compound, system, functional, remark, result
Si(111):F (1 F per top Si), "etch step (*Si)2SiF2 + H2O(g) → (*Si)SiF2(OH) + *SiH (H2O breaking the Si-Si back bond; once the site has reacted with 1 F2), simulation cell of 1.15 nm²", r2SCAN+rVV10, an adsorbed atom starts beneath the surface; other bonds change too, zero-point correction to the reaction energy (from the separated reactants to the product) 0.02 eV
"Si(001) 2×1 surface with the first layer replaced by Ge, without co-adsorbates", "reaction GaCH3* → Ga* + CH3* (decomposition of an adsorbed fragment; the group's CH3 moves to a surface Ge atom that is two bonds from its site) bridging the two atoms of one dimer (Ge and Ge), A = 2.36 nm² per surface cell", r2SCAN+rVV10, the initial surface has a lower form; the surface rearranged as it relaxed, zero-point correction to the reaction energy 0.03 eV
α-cristobalite SiO2(101) with 4.9 single Si-OH groups per nm², "etch step (*CH2)2(*O)SiF + H(g) → (*CH2)(*O)SiF• + *CH3 (H• breaking the Si-C back bond, from the C side; CH2 in place of two of the site's O neighbours), surface area of 1.63 nm² per cell", r2SCAN+rVV10, the product probably lies well above its usual form, zero-point correction to the reaction energy (from the separated reactants to the product) 0.25 eV